Calculated properties

* platinum zinc silicide (Pt2ZnSi2) (C2/m), Ge incorporated on the Si sublattice, Ge doping level: 25%: HSE06 mean density of states in a window of roughly ±0.4 eV centred on EF 0.226 states/eV per atom
* Ag5ZnIn intermetallic (P4/mmm), Si incorporated on the In sublattice, site fraction 1/4: HSE03 mean density of states in a window of roughly ±0.4 eV centred on EF 0.299 states/eV per atom
* rhombohedral LaCuO3, Cd incorporated on the Cu sublattice, Cd doping level: 25%: AM05 mean density of states in a window of roughly ±0.4 eV centred on EF 0.285 states/eV per atom
* WRh3 (P63/mmc), As substituting for Rh, 1 in 18: SCAN mean density of states in a window of roughly ±0.4 eV centred on EF 0.732 states/eV per atom
* lanthanum cobalt boride (LaCo4B4) (P42/n), Lu incorporated on the La sublattice, site fraction 1/4: r2SCAN mean density of states in a window of roughly ±0.4 eV centred on EF 0.489 states/eV per atom
* Ba2RhIr3Sn4 intermetallic (P-4m2): r2SCAN mean density of states in a window of roughly ±0.4 eV centred on EF 0.608 states/eV per atom
* Ti8N4O (P-4m2): PBEsol mean density of states in a window of roughly ±0.4 eV centred on EF 0.593 states/eV per atom
* La4Ni5PtMn2Si8 (I-42m): HSE06 mean density of states in a window of roughly ±0.4 eV centred on EF 0.363 states/eV per atom, spin polarisation of the electronic states near the Fermi level -0.73 %, max. atomic spin moment ms 4.119 Bohr magnetons, mixing enthalpy with respect to P-4m2 La2Ni3MnSi4 and P-4m2 La2Pt3MnSi4 -13.20 meV per atom